DFT-PBEsol run on InGa2N3 (Cmc21), -1% uniaxial strain along [100] finished: longest distance from Ga to its first shell of neighbours = 1.974 Å
DFT-PBE run on InGaTe2 (I222), +2% (010) biaxial strain finished: longest distance from Ga to its first shell of neighbours = 3.731 Å, strain normal to the (010) plane = -1.634 %
DFT-PBE run on ScGa2AlO6 (Cm), at 2.5 GPa finished: longest distance from Ga to its first shell of neighbours = 1.991 Å, change in volume = -1.842 %
DFT-PBEsol run on AlGa2N3 (Imm2), +1% (001) biaxial strain finished: longest distance from Ga to its first shell of neighbours = 1.961 Å, strain normal to the (001) plane = -1.117 %